Calculated properties

Calculations on a neutral aluminum-site vacancy in InAlSb2 [P-4m2] (32 atoms per supercell, pure elements as reference) with PET-OMAD-S (machine-learned potential) yield a formation energy E_f of 2.1 eV.
With DFT-PBE, we obtain for a neutral Pt vacancy in orthorhombic PtSi [Pnma] (32-atom cell, Si-rich) a formation energy E_f of 0.3 eV.
With DFT-r2SCAN, we obtain for a neutral aluminum-site vacancy (site 2 of 3) in GaAl3N4 [P3m1] (32 atoms per supercell, pure elements as reference) (remark: doubtful: it includes the strain energy of another functional's geometry) a formation energy E_f of 9.4 eV.
Calculations on a neutral nitrogen-site vacancy (site 4 of 4) in Hf5ZrN6 [P2/m] (24 atoms per supercell, pure elements as reference) with PET-MAD-S 1.6 (machine-learned potential) yield a formation energy E_f of 3.2 eV.
With DFT-PBEsol, we obtain for a neutral tantalum antisite on the hafnium site in HfTaNbC3 [P3m1] (24 atoms per supercell, pure elements as reference) a formation energy E_f of 0.8 eV.
Calculations on a neutral tin antisite on the silicon site in GeSiCSn [R3m] (28 atoms per supercell, pure elements as reference) with PET-OMat-S (machine-learned potential) yield a formation energy E_f of 1.3 eV.
With vdW-DF-C09, we obtain for a neutral aluminum-site vacancy in Sc2GaAlO6 [R3] (40 atoms per supercell, pure elements as reference) (remark: doubtful: it includes the strain energy of another functional's geometry) a formation energy E_f of 13.0 eV.
With DFT-PBEsol, we obtain for a neutral N vacancy (next to 1 Hf and 3 Zr) in HfZrN2I2 [R3m] (24-atom cell, from the pure elements) (remark: doubtful: it includes the strain energy of another functional's geometry) a formation energy E_f of 3.5 eV.
Calculations on a neutral arsenic antisite on the gallium site (next to 3 As and 1 P) in CuPt-ordered Ga2PAs [R3m] (28 atoms per supercell, pure elements as reference) with DFT-PBE (remark: doubtful) yield a formation energy E_f of 2.2 eV.
Calculations on a neutral magnesium-site vacancy in Cd2MgS3 [P3m1] (24 atoms per supercell, pure elements as reference) with PET-OMat-S (machine-learned potential) yield a formation energy E_f of 5.5 eV.
Calculations on a neutral Sb vacancy (site 1 of 5) in Ga3In2Sb5 [R3m] (30-atom cell, from the pure elements) with DFT-PBEsol yield a formation energy E_f of 1.8 eV.
Calculations on a neutral molybdenum-site vacancy in WMoN2 [P6_3/mmc] (32 atoms per supercell, pure elements as reference) with PET-OMat-S (machine-learned potential) yield a formation energy E_f of -0.3 eV.
Calculations on the neutral oxygen self-interstitial in wurtzite magnesium oxide (O-rich limit, 36-atom supercell) with DFT-PBEsol yield a formation energy E_f of 1.3 eV.
With PBE+D3(BJ), we obtain for a neutral S vacancy (next to 3 Pt) in SnPtS2Se2 [P3m1] (24-atom cell, from the pure elements) a formation energy E_f of 2.2 eV.
With DFT-r2SCAN, we obtain for a neutral silver-site vacancy in AgPdAl2 [Fm-3m] (32 atoms per supercell, pure elements as reference) (remark: doubtful) a formation energy E_f of -0.2 eV.
With DFT-PBEsol, we obtain for a neutral tungsten-site vacancy in W2Nb2AsP3 [Fmm2] (24 atoms per supercell, pure elements as reference) a formation energy E_f of 1.6 eV.
With rev-vdW-DF2, we obtain for neutral oxygen at an interstitial site in rhombohedral graphite (carbon) [R-3m] (32 atoms per supercell, pure elements as reference) a formation energy E_f of 2.2 eV.
With DFT (LDA), we obtain for a neutral selenium antisite on the gallium site (site 2 of 3) in InGa3TeSe3 [P3m1] (biaxial ε∥ = +2%, (0001) plane in the ordered lattice's basis, cell size 32 atoms, μi at pure-element values) (remark: doubtful: it includes the strain energy of another functional's geometry) a formation energy E_f of 2.0 eV.
Calculations on the neutral aluminum self-interstitial in In2GaAl2P5 [Cm] (30 atoms per supercell, pure elements as reference) with DFT-PBEsol yield a formation energy E_f of 2.6 eV.
Calculations on a neutral iron-site vacancy in CdI2-type iron(II) iodide (I-rich limit, 24-atom supercell) with r2SCAN+rVV10 (remark: doubtful: it includes the strain energy of another functional's geometry) yield a formation energy E_f of -1.3 eV.
With r2SCAN+rVV10, we obtain for a neutral chromium-site vacancy in TiCrC2 [R-3m] (28 atoms per supercell, pure elements as reference) a formation energy E_f of 4.6 eV.
With DFT-PBE, we obtain for a neutral O interstitial in zinc-blende InSb [F-43m] (32-atom cell, Sb-rich) (remark: doubtful: it includes the strain energy of another functional's geometry) a formation energy E_f of -0.3 eV.
With rev-vdW-DF2, we obtain for a neutral germanium-site vacancy in Ti2Pt2GeSi [R3m] (24 atoms per supercell, pure elements as reference) (remark: doubtful: it includes the strain energy of another functional's geometry) a formation energy E_f of 3.7 eV.
With PBE+D3(BJ), we obtain for a neutral antimony antisite on the selenium site in BiSbSeTe2 [R3m] (35 atoms per supercell, pure elements as reference) a formation energy E_f of 0.9 eV.
Calculations on a neutral Sb-on-As antisite in In3Sb2As [P21] (24-atom cell, from the pure elements) with MACE-MPA-0 (machine-learned potential) yield a formation energy E_f of 0.3 eV.
Calculations on a neutral Si vacancy in alpha-cristobalite SiO2 [P41212] (24-atom cell, Si-rich) with DFT-PBEsol yield a formation energy E_f of 16.0 eV.
Calculations on a neutral hafnium antisite on the tin site in HfSnSe4 [P-3m1] (24 atoms per supercell, pure elements as reference) with PET-OMat-S+D3(BJ) (machine-learned potential) yield a formation energy E_f of -2.4 eV.
Calculations on a neutral Li interstitial in Ge5Si [Cm] (under +1.5% of biaxial strain in the (11-20) plane ({110} on the underlying cubic axes), 24-atom cell, Ge-rich) with PET-OMat-S (machine-learned potential) yield a formation energy E_f of -0.1 eV.
With SevenNet-l3i5+D3(BJ) (machine-learned potential), we obtain for a neutral oxygen-site vacancy (next to 1 Al and 1 Nb) in Pb2AlNbO6 [P4/mmm] (30 atoms per supercell, pure elements as reference) a formation energy E_f of 4.7 eV.
Calculations on a neutral nitrogen-site vacancy (next to 3 Si and 1 Sn) in SnGeSi4N8 [R3m] (28 atoms per supercell, pure elements as reference) with DFT-PBEsol (remark: doubtful: it includes the strain energy of another functional's geometry) yield a formation energy E_f of 3.3 eV.
With DFT-PBEsol, we obtain for a neutral yttrium antisite on the silver site in AgY [Pm-3m] (Y-rich limit, 32-atom supercell) a formation energy E_f of 1.1 eV.
With SevenNet-l3i5 (machine-learned potential), we obtain for a neutral titanium antisite on the hafnium site (site 1 of 2) in Hf2ZrTiO8 [Cm] (36 atoms per supercell, pure elements as reference) a formation energy E_f of 1.6 eV.